Q: What does r2SCAN give for C49-TiSi2(131)/Si(111) interface with C substituted for Si (0.65×10¹⁴ per cm²) (remark: another sort of site lies lower; an idealized interface; this method failed its lab check)?
A: The E_seg (from bulk Si) is -0.39 eV, the segregation energy from bulk C49-TiSi2 is -1.00 eV and the Δφ_Bn, doped minus clean interface is -0.01 eV.

Q: What does r²SCAN with hybrid band edges give for the a-Hf2La2O7/Si interface (remark: a learned potential made the glass; this method failed its lab check)?
A: The conduction-edge offset (Hf2La2O7 minus Si) is 1.692 eV and the valence-edge offset (barrier for holes from Si into Hf2La2O7) is 2.958 eV.
Measurements on the interface of Si with La2Hf2O7 find a conduction band offset of 2.1 eV (La2Hf2O7's edge is the higher, film, internal photoemission) and a valence band offset of 2.4 eV (Si's edge is the higher, film, internal photoemission).

Task: estimate the r²SCAN+rVV10 result for P63mc MoN(11-20) on R-3 La4Ti3O12(0001) (remark: this method failed a lab check: work of separation).
Answer: work of separation 2.35 J/m²

Task: estimate the r²SCAN with HSE06 band edges result for the LaSi/Si(001) contact, with interfacial Ti (remark: this method failed its lab check).
Answer: n-type SBH 0.25 eV and p-type SBH 0.87 eV

Task: estimate the r2SCAN result for the a-TbO1.29N0.14/Si3Ge interface (remark: a learned potential made the glass; this method failed its lab check).
Answer: gate insulator density ρ_ins 7.722 g/cc and high-frequency dielectric constant of the insulator 4.111

Task: estimate the r²SCAN+rVV10 result for Pca21 HfO2(210) on P63/mmc Ti(0001) (remark: an idealized interface; this method failed its lab check).
Answer: frozen-ion A/C of the interface -1.6 m²/F and extra SiO₂-equivalent thickness with electronic screening only -0.6 Å

Q: What does HSE06 give for I-42d ZnSnP2(110) on F-43m BeTe(110) (remark: not checked against measurements)?
A: The valence band offset ΔE_v (positive if lower in BeTe) is -0.18 eV and the conduction band offset ΔE_c (positive if lower in BeTe) is -0.83 eV.

Task: estimate the r²SCAN+rVV10 with HSE06 band edges result for CsAgO(110) on top of AgAlTe2(101).
Answer: valence band offset ΔE_v (positive if lower in AgAlTe2) -1.95 eV and conduction band offset ΔE_c (positive if lower in AgAlTe2) -1.18 eV

Q: What does r²SCAN+rVV10 with HSE06 band edges give for the TaSb2(10-1)/hexagonal MoS2(0001) contact (remark: this method failed a lab check: a barrier's change between two metals on one substrate)?
A: The n-type SBH is 0.78 eV and the p-type SBH is 0.67 eV.

Task: estimate the r²SCAN+rVV10 with HSE06 band edges result for GaSe monolayer/Sb(01-12) (remark: this method failed a lab check: a barrier's change between two contacts, against spectra).
Answer: n-type SBH 0.752 eV and p-type SBH 2.236 eV

Q: What does r2SCAN give for interstitial F at the GaAs/Ge(001) interface (1.55×10¹⁴ per cm²)?
A: The E(interstitial in Ge interior) − E(main interface site) is 0.53 eV, the energy difference, interfacial interstitial minus principal interface site is 0.00 eV and the relative energy of an interstitial in the bulk of GaAs (main interface site as zero) is 0.27 eV.

Task: estimate the r²SCAN with HSE06 band edges result for HfC on InGaAs2(110) (remark: this method failed a lab check: a barrier's change between two contacts on one III–V crystal; this method failed a lab check: a barrier's change between two nitrides or other such compounds on Si or Ge).
Answer: n-type SBH -0.25 eV and p-type SBH 0.77 eV